{"compound": "amorphous In-Ga oxide (In:Ga = 1:2)", "system": "Ga atom (bonded to 5 O; to 4 O without the defect; 3.45 Å from the defect) at an O vacancy holding two H (charge +2; as one H on metal and a hydroxyl; the missing O was bonded to 2 In and 1 Ga; nearest metals Ga at 1.9 Å, In at 2.3 Å, In at 2.4 Å, In at 3.4 Å and Ga at 3.5 Å)", "method": "LAK on r2SCAN geometries", "remark": "such values missed their lab check; a learned potential made the glass; includes a lasting rearrangement of the glass", "C_Q(⁷¹Ga) [MHz]": -12.2}
{"compound": "TiSi2O6 glass", "system": "reaction Si-O + NH3 → Si-NH2 + H-O of one molecule with one Si-O bond, 3-bond average, typical sites", "method": "rev-vdW-DF2 on r2SCAN+rVV10 geometries", "remark": "barely checked against measurements; a learned potential made the glass; probably about 0.2 eV too low, to judge by coupled cluster on molecules; the search is unsure in glasses with a metal; at some sites the attacked bond doesn't fully break; includes the molecule's move from another atom, where it may react more easily", "transition-state energy above the molecule's lowest state beside the bond [eV]": 2.26}
{"compound": "Au at the Σ17 (410)[001] symmetric tilt grain boundary in fcc Cu", "system": "substituting on the most compressed Cu site, one solute atom per 0.79 nm²", "method": "r²SCAN", "remark": "this method missed its lab check", "energy of the segregated solute minus that of the solute on a substitutional site in bulk Cu [eV]": 0.26}
{"compound": "VN", "space_group": "No. 187", "system": "Be diffusion by exchange with a vacancy, on the V sublattice, in a pair with one V vacancy", "method": "optB86b-vdW on r2SCAN geometries", "remark": "the same calculation in r2SCAN missed its lab check; a structure wasn't relaxed in its final electronic state", "diffusion activation energy at constant vacancy concentration [eV]": 1.50}
{"compound": "near-interface As dangling-bond trap with Al, Ga and In back bonds (one of each) for Al2O3 on As-terminated In0.5Ga0.5As(001)", "system": "1.1 Å into the In0.5Ga0.5As from interface 1, the upper As-terminated (001) face of In0.5Ga0.5As against Al2O3, total charge 0, reaction: As-H + H2O → As-OH + H2", "method": "HSE06 + transition-state theory with a kT/h prefactor", "remark": "one path at one site in one model; an end point may not be fully relaxed; may include a change elsewhere in the stack; more than one step, with one saddle converged; not checked against measurements", "log₁₀ of the forward reaction rate (s⁻¹) including zero-point energy at 125 °C": -8.8, "log₁₀ of the forward reaction rate (s⁻¹) including zero-point energy at 400 °C": 0.3}
{"compound": "CoSi2", "space_group": "No. 225", "system": "Sc solute, chemical-potential range limited by precipitation of the pure elements or by vacancies forming spontaneously, without other compounds as competing phases", "method": "RPBE on r2SCAN geometries", "remark": "the same calculation in r2SCAN missed its lab check; this route is in doubt", "Co-rich equilibrium activation enthalpy of diffusion via V_Co, with its most stable site as the zero of energy [eV]": 5.69, "equilibrium Ea for Co-vacancy-assisted diffusion from the ground-state site, Si-rich [eV]": 2.60}
{"compound": "low-density amorphous SiO2", "system": "reaction Si-O + NH3 → Si-NH2 + H-O of one molecule with one Si-O bond, 3-bond average, typical sites", "method": "r2SCAN+rVV10", "remark": "barely checked against measurements; the glass is a bond-switching model; probably about 0.2 eV too low, to judge by coupled cluster on molecules", "reaction barrier measured from the free molecule and the empty glass [eV]": 1.74}
{"compound": "SiO2 on Si0.75Ge0.25(001) strained to Si", "system": "Si dangling bond (backed by two Si and one Ge, a model of the Pb1 centre) with B in place of the Si near the interface, 1.0 Å into the Si0.75Ge0.25 from interface 1", "method": "r²SCAN", "remark": "one site in one model; one charge is only metastable; the same calculation in HSE06 missed its lab check", "0/-1 CTL relative to the Si0.75Ge0.25 VBM [eV]": 0.64}
{"compound": "(Ga2Al)≡N• dangling bond near the Si3N4/polar Al0.25Ga0.75N interfaces", "system": "in the Al0.25Ga0.75N, 1.0 Å away from interface 2 with Si3N4, nitrogen face (000-1)", "method": "HSE", "remark": "one site in one model; a metastable level; the defect moves or rebonds away from this site; a nearby site is lower; a lower state of another sort isn't counted; involves a charge at which the stack's own anions bond to each other; this method failed its lab check on Si and SiC", "+1/0 CTL relative to the Al0.25Ga0.75N VBM [eV]": 2.13}
{"compound": "gaseous AlMeI", "system": "name: iodo(methyl)aluminium", "method": "binary-encounter-Bethe (BEB) theory on G0W0 levels//ωB97X-D3(BJ)", "remark": "not checked against measurements", "total cross section for ionization by electron impact at 8 eV [Å²]": 0.0234, "total cross section for ionization by electron impact at 10 eV [Å²]": 0.420, "total cross section for ionization by electron impact at 12 eV [Å²]": 1.77, "total cross section for ionization by electron impact at 15 eV [Å²]": 3.94, "total cross section for ionization by electron impact at 20 eV [Å²]": 7.13, "total cross section for ionization by electron impact at 30 eV [Å²]": 10.7}
{"compound": "2H-MoS2", "space_group": "No. 194", "system": "nearest-neighbor Ti_Mo–Se_S pair, 2H polytype, at the measured lattice, charge -2, atom: Mo with 5 S at 2.39 to 2.40 Å and 1 Se at 2.52 Å, 2.5 Å from the defect", "method": "r²SCAN", "net Bader charge on Mo in the ground state [e]": 1.17, "change in Mo Bader charge relative to the perfect crystal [e]": -0.07}
{"compound": "sinoite (Si2N2O)", "system": "nearest-neighbor B_Si–Al_Si pair, ground-state configuration in each charge state", "method": "r²SCAN", "remark": "the supercell may bias an open shell's anisotropy; not checked against measurements", "lowest eigenvalue of the elastic dipole tensor in charge state +1, with the Fermi level at the VBM (positive for lattice expansion) [eV]": -6.1, "median eigenvalue of Pij for q = +1 and EF = Ev (positive = lattice expansion) [eV]": -5.2, "largest principal value of the elastic dipole tensor in charge state +1 with the Fermi level at the VBM (positive for lattice expansion) [eV]": 0.4}
{"compound": "reaction SiH3N(CH3)2* → N(CH3)2* + SiH3* on Si-terminated MnP-type RhSi(011) (axes b < a < c) precovered with 3.8 PF3 per nm²", "system": "slab cell with a surface area of 1.58 nm²", "method": "harmonic transition-state theory on rev-vdW-DF2", "remark": "this method missed its lab check on clean surfaces' barriers; the barrier may be far too high, as the path may not begin at the reactant's lowest pose; only an estimate, as no saddle converged; may be too fast, as any rise to the separated fragments isn't counted", "log10 of the reactive uptake coefficient at 300 °C, excluding site blocking by the layer": -2.4}
{"compound": "zinc-blende GaAs", "space_group": "No. 216", "system": "nearest-neighbor v_Ga–S_As pair, charge -1, spin 1/2, about Cs symmetry, nucleus: As with 4 Ga at 2.45 to 2.50 Å, 4.17 Å from the atom with the most spin, mean of 2 alike", "method": "DD-PBE0 on HSE06 geometries", "remark": "the isotropic part lacks core polarization", "A_iso(⁷⁵As) [MHz]": 14.8, "⁷⁵As anisotropic HFCC (A∥ − A_iso)/2 [MHz]": 15.8}
{"compound": "gaseous SiHI2OC(CH3)(O)", "method": "ωB97X-D3(BJ)", "μ_tot [D]": 2.55}
{"compound": "clean Mo(110) surface after addition of 3.6 F/nm²", "system": "recoil ejection of Mo from the surface, surface-normal outward recoil, Er = 8.331 eV, Mo with 10 Mo-Mo / 1 Mo-F bonds to the surface, 1.43 Å below the topmost atom, lateral cell 0.84 nm², 0 K, one trajectory", "method": "r2SCAN molecular dynamics", "kinetic energy of the molybdenum atom's motion normal to the surface at 137.81 fs into the trajectory [eV]": 1.01, "kinetic energy of the molybdenum atom's motion normal to the surface at 177.04 fs into the trajectory [eV]": 0.63, "kinetic energy of the molybdenum atom's motion normal to the surface at 229.35 fs into the trajectory [eV]": 0.42}
{"compound": "amorphous ternary oxide containing indium and gallium in a mole ratio of 3 to 1", "system": "O atom (bonded to 4 In; 3.90 Å from the defect) at an O vacancy (charge 0; the missing O was bonded to 4 In; nearest metals In at 1.5 Å, In at 2.2 Å, In at 2.2 Å, In at 2.5 Å and In at 3.7 Å)", "method": "LAK on r2SCAN geometries", "remark": "such values missed their lab check; a learned potential made the glass", "¹⁷O C_Q [MHz]": 1.79}
{"compound": "wurtzite AlN", "space_group": "P63mc", "system": "interstitial Al, net spin 0 μB at charge +3 and 1 μB at charge +2, in a metastable form at charge +2", "method": "r²SCAN", "remark": "one charge is never the lowest (negative U); one vibration describes it poorly; from an extrapolated curve; such values missed their lab check", "Huang–Rhys S of the final charge state +2 after a vertical transition at the geometry of charge state +3": 42}
{"compound": "BN", "space_group": "No. 216", "system": "Ge interstitial migration, path: the lowest for long-range travel, charge +2", "method": "GGA-PBEsol", "remark": "not checked against measurements", "migration energy [eV]": 4.55}
{"compound": "aqueous SiF3-Ge(SiH3)3 + HF reaction (Si–Ge cleavage, SiGe cluster model)", "system": "extra explicit waters: 3, etchant: 1 M, mechanism: associative", "method": "ωB97M-V/SMD//B3LYP-D4", "remark": "this method missed its lab check; in ωB97M-V/SMD it lies below a neighboring minimum, so is no barrier from that side", "ΔG_TS1 referenced to the separate reactants (Si–F bond making and H transfer, T = 25 °C) [kJ mol⁻¹]": 25.6, "Gibbs energy at 25 °C of the third activated complex (formation of the Si–O bond and transfer of hydrogen) taking the separated reactants as zero [kJ mol⁻¹]": 51.3}
{"compound": "added Rh atom in a-TeO2", "system": "charge q = -1, EF − E_VBM = Eg/2, mean of the per-cell minimum-energy sites", "method": "DD-PBE0 on r2SCAN geometries", "remark": "not checked against measurements; a learned potential made the glass", "solution energy with a gas-phase Rh atom as reference [eV]": -3.44}
{"compound": "clean m-HfO2(001)", "system": "O atom (bonded to 2 O) of intact adsorbed O3, coverage = 0.95/nm2", "method": "r2SCAN ΔSCF on r2SCAN+rVV10 geometries", "remark": "not checked against measurements; the surface is metastable, as it has a lower form; at best metastable, as a reacted form is lower; a bond of the surface opens; less sure, as electrons probably drifted into a level that the hole pulls down", "O 1s binding energy shift referenced to O bonded to 2 O in the free O3 molecule [eV]": -6.74, "ΔEFS, final-state contribution to the O 1s BE shift relative to O bonded to 2 O in gaseous O3 [eV]": -3.15}
{"compound": "F dopant at the O site of amorphous Ga-Zn-O with cation ratio Ga:Zn = 2:1", "system": "O site, d(Ga–O) = 1.81, 1.88 Å and d(Zn–O) = 1.99 Å in the defect-free cell", "method": "HSE", "remark": "a learned potential made the glass; not checked against measurements; one site in one model; one of its charges may have a lower form; includes a lasting rearrangement of the glass", "(1+/1-) level's depth below the conduction band minimum [eV]": -0.11}
{"compound": "step from cyclo[CCH2CH2CHCHCH2CH2CH]* and O* (initial state) to cyclo[CCH2CH2CHCHCH2CHCH]* and OH* (final state) on the Rh(100) facet", "method": "r2SCAN+rVV10//rev-vdW-DF2", "remark": "the same calculation in rev-vdW-DF2 missed its lab check", "activation energy Ea (reference: reactants adsorbed separately) [eV]": 1.12}
{"compound": "diamond cubic Si", "space_group": "Fd-3m", "system": "Cd on Si's site, net spin 1 μB at charge -1 and 0 μB at charge -2", "method": "r²SCAN", "remark": "the carrier changes its orbital on the way; from an extrapolated curve; such barriers missed their lab check, and real ones can be far lower", "Eb,p (classical, CC diagram, q = -2 before capture) [eV]": 1.58}
{"compound": "MoP", "space_group": "No. 187", "system": "Sn solute, chemical-potential range limited by precipitation of the pure elements or by vacancies forming spontaneously, without other compounds as competing phases", "method": "r²SCAN", "remark": "this method missed its lab check", "equilibrium Ea for P-vacancy-assisted diffusion from the ground-state site, Mo-rich [eV]": 3.87, "P-rich equilibrium activation enthalpy of diffusion via V_P, with its most stable site as the zero of energy [eV]": 5.28}
{"compound": "otherwise uncovered Si(001)-2×1 surface, one Ge atom buried just below the reacting site", "system": "reaction SiH2Cl* → SiH2* + Cl* (decomposition of an adsorbed fragment; the group's Cl moves to a surface Si atom that is three or more bonds from its site, and its Si atom bonds to a surface Si atom that is two bonds from its site) at the two atoms of one dimer (Si-SiH2Cl and Si-Cl), in-plane supercell area 2.36 nm²", "method": "rev-vdW-DF2//r2SCAN+rVV10", "remark": "not checked against measurements; a state with two lone dangling bonds may have a lower, spin-polarized form; the reference surface relaxed to a lower form", "energy of the products relative to the reactants [eV]": -0.32}
{"compound": "amorphous indium gallium zinc oxide with an atomic ratio of In:Ga:Zn = 1:1:4", "system": "O atom (bonded to 1 Ga and 3 Zn; 2.79 Å from the defect) at an O vacancy (charge +2; the missing O was bonded to 1 Ga and 3 Zn; nearest metals Ga at 1.8 Å, Zn at 2.0 Å, Zn at 2.3 Å, Zn at 2.5 Å and Ga at 2.9 Å)", "method": "r²SCAN", "remark": "such values missed their lab check; a learned potential made the glass", "¹⁷O C_Q [MHz]": -2.78, "quadrupole asymmetry parameter η": 0.31}
{"compound": "TiN(111), with a full layer of NH in the places of the next N", "system": "F atom (bonded to C; one of 6 alike) of intact adsorbed hexafluoroacetylacetone (enol), coverage 1.08 per nm²", "method": "RPBE ΔSCF on r2SCAN+rVV10 geometries", "remark": "its lab check passed, but had no case like this; an idealized termination; a bond of the surface opens", "BE(F 1s) relative to the Fermi edge with single-line experimental calibration [eV]": 688.01}
{"compound": "bixbyite Y2O3", "system": "nearest-neighbor Si_Y–Ge_Y pair, charge -2, C1 symmetry, atom: the defect's Si, with 3 O and 1 Ge as neighbours", "method": "r²SCAN", "largest wavenumber from the one-atom partial Hessian (rest of the lattice frozen) [cm^-1]": 605, "Einstein-oscillator wavenumber ν̃_E for one atom vibrating along its second-stiffest axis in an otherwise rigid lattice [cm^-1]": 543, "single-atom vibrational frequency in the softest direction with all other atoms frozen [cm^-1]": 442}
{"compound": "aqueous cleavage of the Si-O bond of Si(OH)F2-OH by HF2⁻ with NH4⁺", "system": "3 extra explicit H2O, [preassociated etchant] = 1 M, associative mechanism", "method": "DLPNO-CCSD(T)/CBS//B3LYP-D4 plus ωB97M-V/SMD solvation", "remark": "this method missed its lab check; in ωB97M-V/SMD it lies below a neighboring minimum, so is no barrier from that side", "ΔG of TS2 vs. separated reactants (H transfer, 25 °C) [kJ mol⁻¹]": 14.1}
{"compound": "wz-ZnS with a cation-site Ca concentration of 25%", "system": "zero stress, one Zn36Ca12S48 special quasirandom structure (SQS)", "method": "r2SCAN+rVV10", "remark": "not checked against measurements", "thickness-mode electromechanical coupling coefficient kt² [%]": 6.5}